Computed values

the AbC/AcB structure of antiparallel (AP) bilayer SnS$_2$ (at 8 GPa vertical pressure, sites listed from the bottom up, capitals for anions) was studied in rev-vdW-DF2 with spin-orbit coupling (remark: not checked against measurements), where its site-averaged interlayer electrostatic potential difference φ$_{upper}$ − φ$_{lower}$ equals 97.6 mV.